DFT results

When a (011) slab of CuSnON (space group No. 26) is calculated with r²SCAN, the γ_surf is 0.70 J/m².

We ran Boltzmann equation in the hybrid HSE06, with Cu's mass set to 190 on BaLaCuS3 (space group No. 62) (temperature: 300, mass of: Cu, mass: 190.0) and found that its average lattice thermal conductivity at 300 K from the Boltzmann transport equation (HSE06, mass of one element changed) is 1.39 W/m·K, its lattice thermal conductivity along the most conductive direction at 300 K from the Boltzmann transport equation (HSE06, atomic mass of one element changed) is 1.74 W/m·K, its smallest eigenvalue of κ_lat (HSE06, phonon BTE, T = 300 K, one element's mass altered) is 1.19 W/m·K, its phonon thermal conductivity anisotropy (highest/lowest direction) at 300 K from the Boltzmann equation in HSE06, with mass substitution on one element is 1.46, its directionally averaged lattice thermal conductivity of the isotopically pure crystal at 300 K from the Boltzmann transport equation using HSE06, with an altered atomic mass for one element is 1.39 W/m·K and its average fractional linewidth Γ/ω at T = 300 K from the HSE06 phonon BTE with a fictitious mass for one atomic species is 4.29 %.